First-principles data

compound	symmetry	system	method	remark	result
(NH4)2PaF7	P21/c, #14	(10-1) facet, F termination above F	r2SCAN+rVV10	-	calculated surface gap 4.44 eV
calcium tin telluride (CaSn4Te5)	I4/mmm, #139	(001) facet, SnTe termination above SnTe and CaTe	r2SCAN+rVV10	-	outward displacement of the outermost Te atoms relative to the slab centre -0.05 Å; outward displacement of the outermost Sn atoms relative to the slab centre -0.18 Å
RuSeS	P213	(111) surface, ending in 3 S over Se	r²SCAN	-	E_vac − EF 5.5 eV
Y2Co2In	Cmmm	(010) surface, ending in Y over Co and, on the other side, ending in In over Y	r²SCAN	-	mean surface excess energy per unit area 1.14 J/m2; mean direction-averaged surface stress (tensile positive) 0.7 N/m
Hg0.879Pb0.121Te	F-43m, #216	random alloy	r2SCAN+rVV10	The cell didn't keep the structure that is given, since its atoms moved up to 1.2 Å from their sites and it was strained by 5%, so its values are those of a distorted form; The semilocal gap was 0.21 eV narrower at other k-points than at the end members' valleys, so the gap is too wide by about that	V/N 34 A^3/atom
L12 Mn3Ge	Pm-3m, #221	(100) facet, Ge termination above Mn	r²SCAN	-	E_vac − EF 4.2 eV
LiTlHPO3	C2	C on O's site, site 4c at 0.14 0.19 0.27	HSE06	-	donor level (+/0) above Ev 1.99 eV; donor level (+/0) below Ec 3.15 eV; acceptor level (0/-) above Ev 2.41 eV; acceptor level (0/-) below Ec 2.73 eV; double acceptor level (-/2-) above Ev 3.37 eV; double acceptor level (-/2-) below Ec 1.77 eV
β-As2Te3	-	neutral missing As atom (V(As)), As-rich limit	r2SCAN+rVV10	-	ΔEf without atomic relaxation 1.25 eV
Si	-	Sb-vacancy pair (Sb(Si)–V(Si))	HSE06	-	donor level (+/0) above Ev 0.19 eV; donor level (+/0) below Ec 0.95 eV; acceptor level (0/-) above Ev 0.77 eV; acceptor level (0/-) below Ec 0.37 eV; double acceptor level (-/2-) above Ev 1.12 eV; double acceptor level (-/2-) below Ec 0.02 eV
gold phosphide (AuP10)	P-1, #2	(011) facet, P termination above 3 P, from the bulk band edges	HSE06	-	CBM depth below vacuum 3.7 eV
Gd-Al compound GdAl	Pbcm, #57	(100) facet, Gd termination above Al	r²SCAN	-	E_vac − EF 3.4 eV
RbH2PO3	P21/c, #14	(010) facet, half a plane of H termination above O (out of H2O), RbO, P, O, 2 H (out of H2O), O, half a plane of H and RbO, from the bulk band edges	r²SCAN	-	CBM depth below vacuum -0.7 eV